calcium zinc oxysulfide (CaZnOS) (space group P63mc, #186) was studied in HSE06 hybrid DFT, where its ΔH_f equals -1.98 eV per atom.
Within r²SCAN+rVV10, mercury selenide (HgSe) (space group R-3, #148) is found to have a ΔH_f of -0.14 eV per atom. As measured, HgSe (α, F-43m) has a formation enthalpy of -60 kJ/mol (298.15 K, third-law evaluation, gas flow vapour pressure).
Mg2TaN3 (space group Cmc21, #36) was studied in HSE06 hybrid DFT, where its ΔH_f equals -1.12 eV per atom.
Within r²SCAN+rVV10, MgZnS2 (space group I-42d) is found to have a ΔH_f of -1.29 eV per atom.
Within r²SCANh, RbLi3F4 (space group I-42m, #121) is found to have a ΔH_f of -2.99 eV per atom.
NaMn2SbTe (space group I4mm, #107) was studied in r2SCAN meta-GGA, where its ΔH_f equals -0.53 eV per atom.
Within r2SCAN meta-GGA, Pt3AlO2 (space group P-3m1, #164) is found to have a ΔH_f of -1.37 eV per atom.
Within r²SCAN+rVV10, LuBiTe3 (space group R3m, #160) is found to have a ΔH_f of -0.89 eV per atom.
Y2TlAs (space group P63/mmc) was studied in BEEF-vdW, where its ΔH_f equals -0.86 eV per atom.
TaV3Ru2B4 (space group Amm2, #38) was studied in r2SCAN meta-GGA, where its ΔH_f equals -0.66 eV per atom.
Within HSE06 hybrid DFT, rhombohedral BiAlO3 (space group R3c, #161) is found to have a ΔH_f of -2.08 eV per atom.
Within r2SCAN meta-GGA, NiAs-type titanium monosulfide is found to have a ΔH_f of -1.59 eV per atom. Measurements on TiS (P63/mmc) find a formation enthalpy of -65 kcal/mol (298 K).
SrAlGeH (space group P3m1, #156) was studied in HSE06 hybrid DFT, where its ΔH_f equals -0.57 eV per atom.
Within DFT (PBE), Sr2CuTaO6 (space group R-3, #148) is found to have a ΔH_f of -2.34 eV per atom.
Within r2SCAN meta-GGA, LiSr3TaO6 (space group R-3c, #167) is found to have a ΔH_f of -3.08 eV per atom.
Sc3TeI7 (space group P3m1, #156) was studied in vdW-DF-cx, where its ΔH_f equals -1.26 eV per atom.
Within DFT (PBE), U2Ru3Si (space group R-3m, #166) is found to have a ΔH_f of -0.52 eV per atom.
Within r2SCAN meta-GGA, beryllium silicon nitride (BeSiN2) (space group P21/c, #14) is found to have a ΔH_f of -1.33 eV per atom.
BeCrF5 (space group C2, #5) was studied in r²SCAN+U, where its ΔH_f equals -3.23 eV per atom.
Within r²SCAN+rVV10, Zr2IBr3 (space group Pm, #6) is found to have a ΔH_f of -1.38 eV per atom.
KVMoF6 (space group Pmmm, #47) was studied in r²SCAN+U, where its ΔH_f equals -2.93 eV per atom.
LaIrIn (space group P-62m, #189) was studied in r2SCAN meta-GGA, where its ΔH_f equals -0.77 eV per atom.
Within r²SCAN+U, K2AuMoF6 (space group P-3m1) is found to have a ΔH_f of -2.33 eV per atom.
GdYGa2Al2 (space group P-6m2, #187) was studied in r2SCAN meta-GGA, where its ΔH_f equals -0.64 eV per atom.